DFT results

optB88-vdW//rev-vdW-DF2 run on SiHOH(a) → OH(a) + SiH(a) on the ruthenium (10-15) surface (remark: not checked against measurements) finished: reaction energy with each species adsorbed separately = -0.67 eV
HSE06-D3(BJ)//r2SCAN+rVV10 run on amorphous SiO2 film surface with an areal OH density of 4.1/nm², reaction O-H* + MoO2Cl2 → O-MoO2Cl* + HCl at a full inhibitor layer of butylphosphonic acid (bound by BuPO3H2 + OH* → PC4H10O3* + H2O; 3.4 per nm²), less one molecule per cell,, 1.45 nm² cell (remark: not checked against measurements; one patch of a glass that a learned potential made; the separated products may be too high; the slab has a lower form) finished: reaction energy from the separated reactants to the separated products = -0.47 eV
RPBE//rev-vdW-DF2 run on reaction MoCpN(CO)* → MoN(CO)* + (Cp)* on Mo(110) (remark: this method puts whole depositions too far uphill) finished: reaction energy with each species adsorbed separately = 0.67 eV
optB88-vdW//rev-vdW-DF2 run on H atom transfer from adsorbed HCO to the Al-terminated Al3Ta(110) surface, leaving CO* (remark: not checked against measurements) finished: reaction energy with each species adsorbed separately = 0.37 eV
optB88-vdW//rev-vdW-DF2 run on reaction SiClI* → SiI* + Cl* on Ru/Si-terminated CsCl-type RuSi(110) (remark: not checked against measurements) finished: reaction energy with each species adsorbed separately = 0.46 eV
r2SCAN+rVV10//rev-vdW-DF2 run on reaction Ir(EtCp)(cod)* + H* → Ir(cod)* + EtCpH* on Si-terminated IrSi(011) (axes b < a < c), EtCpH: 1-ethylcyclopentadiene, cod: 1,5-cyclooctadiene (remark: this method puts whole depositions too far uphill) finished: reaction energy with each species adsorbed separately = -2.65 eV
r2SCAN+rVV10//rev-vdW-DF2 run on CH3CH(CH2)OH* → CH3CH(CH)OH* + H* on Co(0001) (remark: not checked against measurements) finished: reaction energy with each species adsorbed separately = -0.09 eV
rev-vdW-DF2 run on bond scission in MoOI3* yielding MoI3* + O* on hexagonal MoSi2(10-11) terminated by Si atoms (remark: this method puts whole depositions too far uphill; the surface itself rearranges) finished: reaction energy with each species adsorbed separately = -0.13 eV